{"formula": "gaseous NbO(OH)3", "case": "name: trihydroxooxoniobium", "xc": "binary-encounter-Bethe (BEB) theory on Hartree-Fock orbitals with an ωB97M-V threshold", "remark": "not checked against measurements; Hartree-Fock's electronic state may differ from DFT's", "total electron ionization cross section at 12 eV [Å²]": 0.0346, "total electron ionization cross section at 15 eV [Å²]": 0.732, "total electron ionization cross section at 20 eV [Å²]": 2.67, "total electron ionization cross section at 30 eV [Å²]": 5.92, "total electron ionization cross section at 50 eV [Å²]": 9.02, "total electron ionization cross section at 70 eV [Å²]": 10.2}
{"formula": "hydrogenated amorphous silicon carbonitride (SiCN:H) with 21% H (modelled as Si46N32C26H28)", "case": "one He atom, at one cell's bottleneck, in a ring of 9 Si, 5 C and 4 N atoms, centred 1.21 Å from the nearest atom of the undisturbed glass, closest contact He to H 1.74 Å", "xc": "PBE0-D3(BJ) on r2SCAN+rVV10 geometries", "remark": "not checked against measurements; the glass is a bond-switching model; bonds of the glass change", "energy barrier for permeation from the gas phase to the highest saddle point on the most favourable path through the glass [eV]": 1.06, "migration barrier from the lowest-energy site to the highest saddle point on the most favorable path through the glass [eV]": 1.09}
{"formula": "baddeleyite-type HfO2", "case": "point defect Ti_{Hf}, charge +1, spin 1/2, about C1 symmetry, nucleus: Ti with 7 O at 1.88 to 2.24 Å, part of the defect, 2.07 Å from the atom with the most spin", "xc": "r2SCAN on HSE06 geometries", "remark": "transition-metal guests' couplings missed their lab check; much of the isotropic part may be the PAW potential's error; the orbital term is left out, and may be large; in a test radical the isotropic part was over 25% off the all-electron value", "⁴⁷Ti Fermi contact term a_iso [MHz]": 4.95}
{"formula": "gas-phase dissociation Sc(SiH3)3⁺ (rearranged) → Sc(SiH3)2 + SiH3⁺", "xc": "ωB97M-V//ωB97X-D3(BJ)", "remark": "not checked against measurements; unsure, as CCSD(T) disagrees", "ΔE_diss(0 K) [eV]": 3.98}
{"formula": "amorphous InGaZnO4 of low density (4.75 g/cm³)", "case": "Zn atom (bonded to 4 O; 3.42 Å from the defect) at an O vacancy (charge 0; the missing O was bonded to 3 In and 1 Ga; nearest metals In at 1.6 Å, In at 2.2 Å, In at 2.5 Å, Ga at 2.6 Å and Zn at 3.4 Å)", "xc": "r2SCAN meta-GGA", "remark": "such values missed their lab check; a learned potential made the glass; the sign means little, as η is near 1", "C_Q(⁶⁷Zn) [MHz]": 14.8, "EFG asymmetry parameter η": 0.99}
{"formula": "amorphous Al2O3 with 7.2 OH/nm²", "case": "reaction C5HF6O2* + H* → Hhfac at a full inhibitor layer of hexafluoroacetylacetone (enol) (bound by Hhfac + OH* → C5HO2F6* + H2O; 2.7 per nm²), surface cell area 1.11 nm²", "xc": "transition-state theory on r2SCAN+rVV10", "remark": "this method missed its lab check on layers' densities and losses; one patch of a glass that a learned potential made; the slab has a lower form", "log10(k_des/s⁻¹) of the gaseous product at 250 °C": 9.9}
{"formula": "gaseous GeHBr", "case": "name: bromogermylene", "xc": "ωB97X-D3(BJ)", "harmonic frequency ω_1 (of 3 modes, lowest first) [cm^-1]": 306, "harmonic frequency ω_2 (of 3 modes, lowest first) [cm^-1]": 728, "harmonic frequency ω_3 (of 3 modes, lowest first) [cm^-1]": 1960}
{"formula": "bare Ir(111)", "case": "surface Ir atom (bonded to H and 9 Ir, and to B of the adsorbate; 0.1 Å above the adsorbate-free surface's top heavy atom; one of 2 alike) beside reacted B2H6 (split into B2H3 (on Ir) and 3 × H (on Ir)), coverage 0.98 per nm²", "xc": "RPBE ΔSCF on r2SCAN+rVV10 geometries", "remark": "its lab check passed, but had no case like this; other products may be lower", "binding energy of the Ir 4f7/2 photoemission line (zero at the Fermi level, calibrated using one measured line) [eV]": 60.56, "Ir 4f7/2 core-level shift with respect to the substrate line [eV]": -0.24}
{"formula": "Mo(C6H6)2/α-cristobalite SiO2(101), single-silanol density 4.9 nm⁻²", "case": "adsorbed without dissociation, 0.61/nm²", "xc": "RPBE-D3//r2SCAN+rVV10", "remark": "the same calculation in r2SCAN+rVV10 missed its lab check", "adsorption energy, negative when adsorption is favourable [eV]": -0.76}
{"formula": "bare Cu(100)", "case": "N atom (in C2H6N; bonded to 2 C, and to 2 Cu of the surface) of the adsorbed product of the step SiMe3(NMe2) → SiMe3* + NMe2*, coverage 0.99 per nm²", "xc": "PBEsol ΔSCF on r2SCAN+rVV10 geometries", "remark": "its lab check passed, but had no case like this; the product may have lower forms", "binding energy of the N 1s photoemission line (zero at the Fermi level, calibrated using one measured line) [eV]": 397.95}
{"formula": "reaction Co(Me-amd)* → Co(CH3NC(CH3)NCH2)* + H* on Co(0001)", "case": "Me-amd: N,N'-dimethylacetamidinate", "xc": "harmonic transition-state theory on r2SCAN+rVV10//rev-vdW-DF2", "remark": "the same calculation in rev-vdW-DF2 missed its lab check on barriers", "log10 of the rate constant of the forward reaction in s⁻¹ at 200 °C": 8.6, "log10 of the rate constant of the forward reaction in s⁻¹ at 300 °C": 9.4, "log10 of the rate constant of the forward reaction in s⁻¹ at 400 °C": 10.0, "log₁₀(k_−1/s⁻¹), reverse step, per site with θ = 1 for each reacting adsorbate, T = 300 °C": 3.9}
{"formula": "C2H5* → C2H4* + H* on Ru(10-15)", "xc": "rev-vdW-DF2", "remark": "not checked against measurements", "reaction energy E_rxn, non-interacting separate adsorbates [eV]": -0.53}
{"formula": "reaction Rh(CH2CHCH2)* + H* → Rh* + CH3CHCH2* on Al/Rh-terminated RhAl(110)", "xc": "rev-vdW-DF2", "remark": "this method puts whole depositions too far uphill", "reaction energy E_rxn, non-interacting separate adsorbates [eV]": 0.40}
{"formula": "ionizing collision of an electron with a free PHBr2 molecule producing PBr2 + H⁺ + 2e", "xc": "B2GP-PLYP-D3(BJ)//ωB97X-D3(BJ)", "remark": "not checked against measurements", "minimum energy thermochemically required for the reaction at 0 K [eV]": 16.52}
{"formula": "B3 AlAs", "case": "point defect H_{i}, 1E20 defects/cc, defect charge +1, free-carrier scattering off", "xc": "r2SCAN + T-matrix and Boltzmann transport", "remark": "this method missed its lab check on dopants that give free carriers; the defect's scattering is probably a little low; rough, as an atom is too loosely held to be harmonic", "lattice thermal conductivity at 300 K with defect scattering from force-constant changes only (defect mass neglected) [W m⁻¹ K⁻¹]": 36.2}
{"formula": "a-Si3N4 surface bearing 4.3 NH2 groups and 4.3 NH groups per nm²", "case": "reaction Ru(tmm)(CO)3 → RuC7H6O3(NH2)* (in which the surface's Si-N bond parts, with what it took from the surface in brackets; Ru(tmm)(CO)3 = tricarbonyl(trimethylenemethane)ruthenium), surface cell area 1.16 nm²", "xc": "r2SCAN+rVV10", "remark": "one patch of a glass that a learned potential made; the slab has a lower form", "transition-state Bader charge of the reacting Si atom [e]": 3.19, "transition-state Bader charge of the reacting N atom [e]": -1.26, "transition-state Bader charge of the reacting C atom [e]": 0.99, "transition-state Bader charge of the reacting O atom [e]": -1.28}
{"formula": "B3-type AlN with Y at 50% cation-site occupancy", "case": "zero external stress, random alloy modelled by one Al24Y24N48 SQS", "xc": "r2SCAN meta-GGA", "remark": "the same calculation in HSE06 missed its lab check", "theoretical band gap (counting any defect levels) [eV]": 2.67}
{"formula": "diamond cubic Si", "case": "nearest-neighbor V_{Si}–Sb_{Si} pair, charge -2, spin 1/2, about D3d symmetry, nucleus: Si with 4 Si at 2.36 to 2.38 Å, 3.95 Å from the atom with the most spin, mean of 6 alike", "xc": "PBEsol on HSE06 geometries", "remark": "probably depends on the cell's size; sensitive to the k-mesh", "atomic spin population (Voronoi partitioning) [electrons]": 0.009}
{"formula": "amorphous InGaZnO_x (In/Ga/Zn molar ratio 1/3/2)", "case": "O atom (bonded to 1 In and 2 Ga; to 1 In and 3 Ga without the defect; 3.60 Å from the defect) at interstitial H (charge +1; as a hydroxyl; nearest metals Zn at 2.4 Å, Ga at 2.4 Å, In at 2.7 Å, Zn at 3.1 Å and In at 3.1 Å)", "xc": "LAK on r2SCAN geometries", "remark": "such values missed their lab check; a learned potential made the glass", "NQCC C_Q for ¹⁷O [MHz]": 3.92}
{"formula": "amorphous In-Ga-Zn oxide (In:Ga:Zn = 1:1:2)", "case": "O atom (bonded to 2 Ga and 1 Zn; 3.23 Å from the defect) at an O vacancy (charge +2; the missing O was bonded to 2 Ga and 1 Zn; nearest metals Ga at 2.1 Å, Zn at 2.4 Å, Zn at 3.1 Å, Ga at 3.2 Å and Zn at 3.5 Å)", "xc": "r2SCAN meta-GGA", "remark": "such values missed their lab check; a learned potential made the glass", "NQCC C_Q for ¹⁷O [MHz]": 5.43, "EFG asymmetry parameter η": 0.13}
{"formula": "amorphous In-Zn-O with In:Zn = 1:1", "case": "Zn atom (bonded to 4 O at 1.98 to 2.00 Å), defect-free, melt-quenched sample 2", "xc": "LAK on r2SCAN geometries", "remark": "such values missed their lab check; a learned potential made the glass", "C_Q(⁶⁷Zn) [MHz]": -8.7}
{"formula": "ionizing collision of an electron with a free ZrFCl molecule producing ZrCl + F⁺ + 2e", "xc": "PBE0-D3(BJ)//ωB97X-D3(BJ)", "remark": "not checked against measurements; a ground state's spin is unsure", "minimum energy thermochemically required for the reaction at 0 K [eV]": 24.08}
{"formula": "diamond-cubic Ge", "case": "point defect N_{Ge}, total spin moment of 0 μB in the +1 charge state and 1 μB in the 0 charge state", "xc": "HSE06 hybrid DFT", "remark": "such barriers missed their lab check, and real ones can be far lower", "electron capture barrier from Marcus theory (initial charge state +1) [eV]": 1.63, "hole capture barrier Eb (classical, CCD, initial charge state q = 0) [eV]": 0.56, "hole capture barrier from Marcus theory (initial charge state 0) [eV]": 0.63}
{"formula": "2H-WS2", "sg": "P6_3/mmc", "case": "point defect Ru_{W}", "xc": "DD-RSH-CAM", "ZPL (e⁻ capture at q = +1) [eV]": 1.26, "reorganisation energy λ for electron capture by a centre of charge +1 [eV]": 0.19, "mean energy of the phonons coupled to electron capture by a center of charge +1 [meV]": 21, "lower bound to the Huang-Rhys S factor for electron capture at a centre in charge state +1": 9.2, "classical CC-diagram barrier to nonradiative electron trapping by a defect of charge +1 [eV]": 1.52, "emission maximum assuming radiative electron capture by a center of charge +1 [eV]": 1.08}